First-principles data

## W₄Nb in No. 87
PBEsol results
cell volume per atom: 16.0 Å^3/atom

## Au₂AgCsSe₂ in No. 2
HSE06 results
total energy minus that of the C2/m configuration in which 67% of pairs are unlike: -0.495 meV/atom

## CdFe₄Ta in No. 216
MACE-MPA-0 (machine-learned potential) results
Voigt–Reuss–Hill shear modulus: 81.92 GPa
VRH-averaged elastic modulus E: 214.5 GPa
second-order elastic constant C11: 283.5 GPa
second-order elastic constant C12: 139.2 GPa
second-order elastic constant C44: 89.16 GPa
Poisson's ratio (Hill): 0.309

## ZrNiSi3 in Cmmm, at 6 GPa
HISS+SOC results
cell volume per atom: 14.2 Å^3/atom

## AlB3P3As in Cm
r²SCAN results
lattice parameter a: 12.75 Å
b lattice parameter: 3.387 Å
cell length c: 5.948 Å
density ρ: 3.294 g cm⁻³
average nearest-neighbour interatomic distance: 2.045 Å
cell angle beta (conventional cell): 116.9 deg

## Al2STe2 in Imm2
WC results
theoretical E_gap: 2.36 eV

## AlIn₅As₃Sb₃ in No. 38
HSE06 results
remark: doubtful: it includes the strain energy of another functional's geometry
enthalpy of formation: -0.01 eV atom⁻¹

## Fe₃Ag₂Ge in No. 166
PET-OMat-S (machine-learned potential) results
remark: not the ground state; without LO-TO splitting
top zone-centre optical mode: 326 cm^-1

## VNa₃Te₄ in No. 160
LDA results
enthalpy of formation: -0.53 eV atom⁻¹

## WCrF₆ in No. 148
v2-sregTM results
remark: doubtful: a missing or small moment may come from starting with too little spin, or none
total magnetic moment per atom: 0.37 μ_B/atom

## V₆C₃P in No. 146
PET-OMAD-S (machine-learned potential) results
cell volume per atom: 10.9 Å^3/atom

## Rb2PbCd2Se4 in C2/m, at 4 GPa
TASK results
median ħω of optical transitions: 6.004 eV

## Np₂Se₅ in No. 137
HISS results
remark: doubtful: the k-mesh, or the interpolation on it, may be too coarse
largest local magnetic moment (spin contribution): 3.681 μ_B

## NbMnAl in P63/mmc, spins ferromagnetic
r²SCAN results
remark: doubtful
enthalpy of formation: -0.27 eV atom⁻¹

## MoCdN₂ in No. 186, -1.5% uniaxial strain along [0001], other dimensions held
PBEsol results
N(E) within ~0.2 eV of EF: 0.136 states/eV per atom
energy difference ΔE with respect to the unstrained lattice: 4.360 meV/atom
uniaxial stress σ (positive in tension): -6.815 GPa

## MoHfN₂ in No. 123
PBEsol results
N(E) within ~0.2 eV of EF: 0.623 states/eV per atom
mean magnitude of the group velocity on the Fermi surface: 5.110 10⁵ m/s